r2SCAN with HSE06 band edges predicts that Au vacancy in BaAu2O4 in I41/a (in equilibrium with the phases into which the crystal would decompose) has a formation energy with Fermi level at valence band top (charge +1) of 3.06 eV, a formation energy with Fermi level at valence band top (charge 0) of 4.03 eV, a formation energy with Fermi level at valence band top (charge -1) of 5.63 eV, a formation energy with Fermi level at valence band top (charge -2) of 7.90 eV and a formation energy with Fermi level at valence band top (charge -3) of 10.22 eV.
r2SCAN+rVV10 with HSE06 band edges predicts that a substitutional tin impurity at the antimony site in InSb₂S₄Cl in C2/m, No. 12 (site 4i at 0.45 0 0.22, in the growth that favours it most) (remark: further charges may be stable) has a formation energy with Fermi level at valence band top (charge +1) of -0.05 eV, a formation energy with Fermi level at valence band top (charge 0) of 0.69 eV and a formation energy with Fermi level at valence band top (charge -1) of 1.33 eV.
r2SCAN+rVV10 with HSE06 band edges predicts that a substitutional magnesium impurity at the actinium site in AcBi₃S₆ in P2₁/m, No. 11 (in the growth that favours it most) has a formation energy with Fermi level at valence band top (charge +1) of 0.82 eV, a formation energy with Fermi level at valence band top (charge 0) of 2.02 eV and a formation energy with Fermi level at valence band top (charge -1) of 2.30 eV.
r2SCAN+rVV10 with HSE06 band edges predicts that Zr on Sm's site in Sm3Au3Bi4 in I-43d (in the growth that favours it most) has a formation energy with Fermi level at valence band top (charge +1) of 0.32 eV and a formation energy with Fermi level at valence band top (charge 0) of 1.09 eV.